DFT results

We ran HISS on an N vacancy with added H and F near the interface of Si3N4 on the polar faces of GaN (depth 1.4 Å in the GaN, Ga-polar (0001) face against Si$_{3}$N$_{4}$, interface 1) (remark: one site in one model; shallow levels aren't counted) and found that its lowest-energy charge state with the Fermi level at the GaN valence band edge is 3 e and its stable defect charge state at E$_{F}$ = E$_{C}$ of GaN is 1 e.